DFT-PBEsol predicts that Ni2PtIrGe2 in P4mm, #99 has a bulk modulus of 225 GPa. MACE-MPA-0 (machine-learned potential) gives ordered Rb0.5K1.5S in P-4m2, #115 a bulk modulus of 16 GPa. vdW-DF-cx predicts that NbAlCa2O6 in Fm-3m, #225 has a bulk modulus of 186 GPa. PET-OMAD-S (machine-learned potential) gives MgSnS3 in Pnma a bulk modulus of 69 GPa. MACE-MPA-0 (machine-learned potential) gives RhPtW in I4mm, #107 a bulk modulus of 271 GPa. PET-OMat-S (machine-learned potential) gives TiCrIr6 in P4/mmm a bulk modulus of 293 GPa. MACE-MPA-0 (machine-learned potential) predicts that Ta8Ge3C in P422, #89 has a bulk modulus of 222 GPa. DFT-PBEsol gives AlIn4CuSe8 in P-42m, #111 a bulk modulus of 33 GPa.